Crystal	Case	Theory	Bader partial charge on the reacting Cu atom in the transition-state structure [e]	Bader partial charge on the reacting O atom in the transition-state structure [e]	Bader partial charge on the reacting Hf atom in the transition-state structure [e]	Bader partial charge on the reacting Cl atom in the transition-state structure [e]
bare Cu(111)	reaction [C2H3O2]* + HfCp2Cl2 → Cl* + [C2H3O2]Hf(C5H5)2Cl* (HfCp2Cl2 = dichlorobis(cyclopentadienyl)hafnium) at a full inhibitor layer of acetic acid (bound by AcOH → C2H3O2* + ½ H2; 6.7 per nm²), less one molecule per cell,, 1.48 nm² cell	r²SCAN+rVV10	0.02	-1.27	2.30	-0.66